Calculated properties

At the GGA-PBEsol level, AlN, layered hexagonal, buckling suppressed by constraint, cation-site dopants Mg (4.17%) and Si (4.17%) (zero pressure, one Al44Mg2Si2N48 SQS) (remark: not checked against measurements) shows an energy relative to the wurtzite phase of 190.1 meV per formula unit.

At the CCSD(T)//PBE0-D3(BJ) level, the gas-phase reaction SnH2(C2H4) → SnH2 + C2H4 (remark: not checked against measurements) shows a bond dissociation enthalpy at 298 K of 50.4 kJ/mol.

According to optB88-vdW//rev-vdW-DF2, the decomposition of chemisorbed or physisorbed CH2OH to surface-bound HCHO and H on Al/Ir-terminated IrAl(110) (remark: not checked against measurements) has a reaction energy (each species adsorbed separately) of -0.34 eV.

According to DD-PBE0 on HSE06 geometries, the point defect Au_i in m-hafnium oxide (charge 0, spin 1/2, about C1 symmetry, nucleus: O with 3 Hf at 2.08 to 2.12 Å, 2.65 Å from the atom with the most spin) (remark: this charge is never the stable one) has an isotropic ¹⁷O hyperfine coupling a of -17.3 MHz, an axial ¹⁷O hyperfine coupling b (A∥ = a + 2b) of -4.56 MHz, a quadrupole coupling eQVzz/h of ¹⁷O of 1.22 MHz and a net spin on the atom (in its Voronoi cell) of 0.035 electrons.

At the rev-vdW-DF2 level, an adlayer of dmap on Ni(111) (0.85 nm² cell, dmap: 1-dimethylamino-2-propoxide) shows a work function (4.7 per nm²) of 3.22 eV and a mean Bader charge per adsorbate (4.7 per nm²) of -0.55 e.

According to PBE0-D3(BJ)/SMD//B3LYP-D4, the aqueous cleavage of the Si-C bond of Si(OH)3-CH2SiH3 (a cluster model of SiC or SiCO) by water (helped by ethylenediamine) (with 3 extra explicit water molecules and 1 M etchant, via an associative route other than the lowest route identified) (remark: this method missed its lab check) has a Gibbs energy barrier at 25 °C (largest rise from the reactants or any minimum reached first) of 130.3 kJ/mol.

At the RPBE at r²SCAN's lattice level, the C_Si-O_i complex in quartz (silica) (P3221) (charge 0, C1 symmetry, local vibrational mode: the 3rd highest of 5, mainly a stretch of O-O, in a phonon gap) (remark: its lab check passed, but had no case like this) shows a harmonic wavenumber of 916 cm-1.

At the PBE0-D3(BJ) level, the gas-phase reaction ScH3 + NH3 → ScH2(NH2) + H2 (remark: not checked against measurements; the reactants first form a complex; the barrier from the reactants' complex may be much higher) shows an activation enthalpy at 298 K (one step, from separated reactants) of -88.0 kJ/mol and an activation entropy at 298 K and 1 bar (one step, from separated reactants) of -137 J/(mol K).

According to ωB97M-V//ωB97X-D3(BJ), the gas-phase dissociation MgCp(NHMe)⁺ → Mg(NHMe) + Cp⁺ (remark: not checked against measurements) has a dissociation energy at 0 K of 4.62 eV.

At the HSE06 on r²SCAN geometries level, an O atom (bonded to 2 In, 1 Ga and 1 Zn; 3.35 Å from the defect) at an O vacancy (charge +2; the missing O was bonded to 1 In, 1 Ga and 1 Zn; nearest metals Zn at 2.0 Å, In at 2.3 Å, Ga at 2.5 Å, Zn at 3.1 Å and In at 3.3 Å) in a-InGaZnO4 model prepared by cooling at 270 K/ps (remark: such values missed their lab check; a learned potential made the glass; the sign means little, as η is near 1) shows a quadrupole coupling C_Q of ¹⁷O of 1.04 MHz.

According to HISS, a regular Ga-O bond near the interface of Al2O3 on GaN(0001) (0.1 Å into the amorphous Al2O3 from interface 1, the Ga face, (0001), of GaN against Al2O3, total charge 0, reaction: Ga-O + H2 → Ga-H + H-O) (remark: one path at one site in one model; not checked against measurements) has an energy of the initial state relative to the neutral site alone and H2 in the gas of 0.86 eV, an energy of the transition state relative to the neutral site alone and H2 in the gas of 1.77 eV and an energy of the final state relative to the neutral site alone and H2 in the gas of 1.34 eV.

According to harmonic transition-state theory on r²SCAN+rVV10//rev-vdW-DF2, the reaction Co(CH3C(CH2)CH3)(tmeda)Cl* → Co(tmeda)Cl* + CH3C(CH2)CH3* on Al/Co-terminated CoAl(110) (tmeda: tetramethylethylenediamine) (remark: the same calculation in rev-vdW-DF2 missed its lab check on barriers; a bond is so stretched that an adsorbate may be little more than its pieces; the energy of spin polarization is rev-vdW-DF2's; may be too high, as its change with spin is borrowed; the barrier may be far too high, as the path may not begin at the reactant's lowest pose; no saddle, as the path falls straight to the products; the slab's lower magnetic state isn't used; further bonds break past the saddle) has a log10 of the forward rate constant in s⁻¹ (200 °C) of 7.5, a log10 of the forward rate constant in s⁻¹ (300 °C) of 8.4 and a log10 of the forward rate constant in s⁻¹ (400 °C) of 9.0.